DFT (PBEsol) run on Ir in Fm-3m, randomly placed Ar atoms on Ir sites, 5.8 per 100 lattice sites finished: d_min(Ar–Ar) = 2.52 Å, minimum Ar–Ir nearest-neighbor distance = 2.64 Å, d_min(Ir–Ir) = 2.54 Å
DFT (PBEsol) run on W in Im-3m, argon atoms randomly occupying tungsten lattice sites, 3.0 defects per 100 lattice sites finished: d_min(Ar–Ar) = 2.52 Å, minimum Ar–W nearest-neighbor distance = 2.46 Å, d_min(W–W) = 2.61 Å